{"formula": "pristine AlN(10-10)", "case": "etch step SF6(g) → 3 F (each on 1 Al) + SF3 (on 1 N) (SF6 breaking its S-F bond), A_cell = 0.93 nm²", "xc": "r2SCAN+rVV10", "shift in the cell's outward dipole moment in the adsorbed-product state, referenced to the surface before the step [e Å]": -0.73}
{"formula": "bare β-Si3N4(0001)", "case": "reaction AlMe2* → AlMe* + Me* (further dissociation; following AlMe3 → AlMe2* + Me*; the grafted Al is bonded to three N and one Si of the surface), A_cell = 1.50 nm²", "xc": "r2SCAN+rVV10", "remark": "a ligand had already left the adsorbed group, unlike in the equation; the starting fragment isn't quite the equation's", "Δμ⊥ of the cell (outward), products adsorbed relative to the surface before the step [e Å]": 0.25}